First-principles data

a 6-atom Mo cluster on bare hexagonal La<sub>2</sub>O<sub>3</sub>(0001) (lowest-energy flat-lying configuration) was studied in r2SCAN+rVV10 (remark: the flat form isn't level), where its smallest Mo-Mo separation within the cluster equals 2.22 Å, its shortest adsorbate–O(surface) distance equals 2.06 Å, its Q<sub>Bader</sub> of the cluster equals 0.83 e, its cluster net spin magnetic moment from Hirshfeld analysis equals 0.2 Bohr magnetons and its cluster/support interaction energy with the isolated cluster kept at its adsorbed geometry (positive for attraction) equals 7.86 eV.
an O vacancy with 2 N in place of 2 O beside it near the interface of Al2SiO5 on GaN(0001) (depth 0.8 Å in a-Al<sub>2</sub>SiO<sub>5</sub> from interface 1 with the Ga face (0001) of GaN) was studied in HSE06 (remark: one site in one model; its depth differs with its charge), where its total spin moment in charge state -2 equals 0.00 Bohr magnetons.
Al–P bond oxidation in AlCl2(H2O)-PH2 (AlP cluster model) by aqueous H2O2 (with 3 extra water molecules treated explicitly, 1 mol L⁻¹ etchant, oxidation via a multistep mechanism) was studied in ωB97M-V/C-PCM//B3LYP-D4 (remark: this method missed its lab check; includes the metal's uptake of water; the metal may hold too few waters), where its free-energy change from the separated reactants to the third intermediate at 25 °C (scissile bond intact, incoming non-water group coordinated to the metal) equals -70.9 kJ mol⁻¹ and its G<sub>rel</sub> of the product complex (25 °C, reference: infinitely separated reactants) equals -466.6 kJ mol⁻¹.
the reaction Cu(hfac)(cod)* + O* → Cu(cyclo[CH2CH2CHCHCH2CHCHCH])(hfac)* + OH* on Cu(111) (cod: 1,5-cyclooctadiene, hfac: hexafluoroacetylacetonate) was studied in harmonic transition-state theory on RPBE//rev-vdW-DF2, where its log10 k<sub>b</sub> (s⁻¹ per site, unit coverages) at 300 °C equals 7.4.